Calculated properties

We ran DFT-r2SCAN on hexagonal LiThPd2As2 (lithium thorium palladium arsenide) (P6_3/mmc) and found that its density is 9.13 g/cm³, its cohesive energy is 4.56 eV atom⁻¹ and its Fermi-level density of states is 0.331 per eV per atom.
We ran r2SCAN+rVV10 on Li4CdP2 (Pmm2) and found that its density is 3.07 g/cm³, its decomposition energy ΔEd (compound minus competing phases) is 34 meV/atom and its cohesive energy is 2.79 eV atom⁻¹.
When orthorhombic W3Be2B2 (tungsten beryllium boride) (Imm2) is calculated with DFT-r2SCAN, the density is 13.86 g/cm³, the decomposition energy ΔEd (compound minus competing phases) is 19 meV/atom, the cohesive energy is 6.61 eV atom⁻¹ and the Fermi-level density of states is 0.25 per eV per atom.
When rhombohedral Y(NH2)3 (R-3) is calculated with r2SCAN+D3, the density is 2.19 g/cm³.
We ran DFT-r2SCAN on cubic Th3Cd2C (thorium cadmium carbide) (P4_132) and found that its density is 10.59 g/cm³, its decomposition energy ΔEd (compound minus competing phases) is 80 meV/atom, its cohesive energy is 4.82 eV atom⁻¹ and its Fermi-level density of states is 0.71 per eV per atom.
We ran DFT-r2SCAN on hexagonal GaTi4N3 (gallium titanium nitride) (P6_3/mmc) and found that its density is 5.64 g/cm³, its decomposition energy ΔEd (compound minus competing phases) is -19 meV/atom, its cohesive energy is 6.15 eV atom⁻¹ and its Fermi-level density of states is 0.17 per eV per atom.
We ran r2SCAN+rVV10 on Ag2GaBSe4 (Pc) and found that its density is 5.85 g/cm³, its decomposition energy ΔEd (compound minus competing phases) is 28 meV/atom and its cohesive energy is 3.63 eV atom⁻¹.
We ran DFT-PBE on NaLi4 (R-3m) and found that its density is 0.72 g/cm³, its decomposition energy ΔEd (compound minus competing phases) is 38 meV/atom, its cohesive energy is 1.46 eV atom⁻¹ and its Fermi-level density of states is 0.47 per eV per atom.
When monoclinic CsI4 (cesium iodide) (P2_1/c) is calculated with r2SCAN+rVV10, the density is 4.66 g/cm³, the decomposition energy ΔEd (compound minus competing phases) is -7 meV/atom and the cohesive energy is 2.09 eV atom⁻¹.
We ran DFT-r2SCAN on rhombohedral BiNbS2 (bismuth niobium sulfide) (R3m) and found that its density is 6.93 g/cm³, its decomposition energy ΔEd (compound minus competing phases) is 52 meV/atom, its cohesive energy is 4.57 eV atom⁻¹ and its Fermi-level density of states is 0.30 per eV per atom.
When cubic KAgH3 (potassium silver hydride) (Pm-3m) is calculated with DFT-r2SCAN, the density is 4.20 g/cm³, the decomposition energy ΔEd (compound minus competing phases) is 117 meV/atom, the cohesive energy is 2.15 eV atom⁻¹ and the Fermi-level density of states is 0.12 per eV per atom.
When Cs3MgGe2Br9 (R3m) is calculated with DFT-r2SCAN, the density is 4.03 g/cm³, the decomposition energy ΔEd (compound minus competing phases) is 29 meV/atom and the cohesive energy is 3.00 eV atom⁻¹.
When tetragonal Na2PdCl4 (sodium palladium chloride) (P4/mmm) is calculated with r2SCAN+rVV10, the density is 3.03 g/cm³, the decomposition energy ΔEd (compound minus competing phases) is 33 meV/atom and the cohesive energy is 3.21 eV atom⁻¹.
We ran DFT-r2SCAN on Cu2Bi2Te (P-3m1) and found that its density is 8.06 g/cm³, its decomposition energy ΔEd (compound minus competing phases) is 91 meV/atom, its cohesive energy is 2.93 eV atom⁻¹ and its Fermi-level density of states is 0.138 per eV per atom.
When Mg6SbPN2 (P4/mmm) is calculated with DFT-r2SCAN, the density is 3.53 g/cm³ and the cohesive energy is 3.38 eV atom⁻¹.
When RhO(OH) (R3m) is calculated with r2SCAN+rVV10, the density is 6.15 g/cm³, the decomposition energy ΔEd (compound minus competing phases) is 63 meV/atom and the cohesive energy is 4.45 eV atom⁻¹.
When tetragonal La2O2Te (I4/mmm) is calculated with DFT-r2SCAN, the density is 6.47 g/cm³, the decomposition energy ΔEd (compound minus competing phases) is -219 meV/atom and the cohesive energy is 6.47 eV atom⁻¹.
We ran DFT-r2SCAN on rhombohedral LiNbMoO6 (lithium niobium molybdenum oxide) (R3) and found that its density is 4.62 g/cm³, its decomposition energy ΔEd (compound minus competing phases) is 32 meV/atom and its cohesive energy is 5.87 eV atom⁻¹.
We ran r2SCAN+rVV10 on triclinic In4Te4SeS (P1) and found that its density is 5.36 g/cm³, its decomposition energy ΔEd (compound minus competing phases) is 24 meV/atom and its cohesive energy is 3.13 eV atom⁻¹.
When orthorhombic intermetallic Zr3Ga5 (Cmcm) is calculated with DFT-r2SCAN, the density is 7.28 g/cm³, the decomposition energy ΔEd (compound minus competing phases) is -4 meV/atom, the cohesive energy is 4.58 eV atom⁻¹ and the Fermi-level density of states is 0.34 per eV per atom.
When orthorhombic ordered CsHg2.5Cd0.5 (Cmcm) is calculated with r2SCAN+rVV10, the density is 7.41 g/cm³, the decomposition energy ΔEd (compound minus competing phases) is 88 meV/atom, the cohesive energy is 0.98 eV atom⁻¹ and the Fermi-level density of states is 0.32 per eV per atom.
We ran r2SCAN+rVV10 on orthorhombic KSrP (potassium strontium phosphide) (Pnma) and found that its density is 2.79 g/cm³ and its cohesive energy is 3.07 eV atom⁻¹.
We ran DFT-r2SCAN on Ba6PdPt (P312) and found that its density is 4.47 g/cm³, its decomposition energy ΔEd (compound minus competing phases) is -5 meV/atom, its cohesive energy is 3.22 eV atom⁻¹ and its Fermi-level density of states is 0.53 per eV per atom.
We ran DFT-r2SCAN on orthorhombic KHfF5 (potassium hafnium fluoride) (Cmcm) and found that its density is 4.33 g/cm³, its decomposition energy ΔEd (compound minus competing phases) is 25 meV/atom and its cohesive energy is 5.50 eV atom⁻¹.
We ran r2SCAN+rVV10 on hexagonal Nb3TeI7 (P6_3mc) and found that its density is 6.06 g/cm³, its decomposition energy ΔEd (compound minus competing phases) is -39 meV/atom and its cohesive energy is 3.68 eV atom⁻¹.
When tetragonal KMgSb (potassium magnesium antimonide) (P4/nmm) is calculated with r2SCAN+rVV10, the density is 3.27 g/cm³, the decomposition energy ΔEd (compound minus competing phases) is -128 meV/atom and the cohesive energy is 2.59 eV atom⁻¹.
We ran DFT-r2SCAN on orthorhombic HfMoSi (hafnium molybdenum silicide) (Pnma) and found that its density is 10.18 g/cm³, its decomposition energy ΔEd (compound minus competing phases) is -63 meV/atom, its cohesive energy is 6.29 eV atom⁻¹ and its Fermi-level density of states is 0.38 per eV per atom.
When rhombohedral KSnF3 (potassium tin fluoride) (R3c) is calculated with DFT-r2SCAN, the density is 3.62 g/cm³, the decomposition energy ΔEd (compound minus competing phases) is 44 meV/atom and the cohesive energy is 4.02 eV atom⁻¹.
When triclinic ScNb4GaSi3 (scandium niobium gallium silicide) (P-1) is calculated with DFT-r2SCAN, the density is 6.38 g/cm³, the decomposition energy ΔEd (compound minus competing phases) is 21 meV/atom, the cohesive energy is 5.91 eV atom⁻¹ and the Fermi-level density of states is 0.20 per eV per atom.
We ran DFT-r2SCAN on tetragonal Ca4RuRh2H12 (calcium ruthenium rhodium hydride) (I4/mmm) and found that its density is 4.19 g/cm³, its decomposition energy ΔEd (compound minus competing phases) is 34 meV/atom, its cohesive energy is 3.47 eV atom⁻¹ and its Fermi-level density of states is 0.11 per eV per atom.
When orthorhombic GeB2O5 (C222_1) is calculated with DFT-r2SCAN, the density is 2.71 g/cm³ and the cohesive energy is 6.04 eV atom⁻¹.
We ran r2SCAN+rVV10 on cubic Zr3CdN (zirconium cadmium nitride) (Pm-3m) and found that its density is 7.36 g/cm³, its cohesive energy is 5.74 eV atom⁻¹ and its Fermi-level density of states is 0.52 per eV per atom.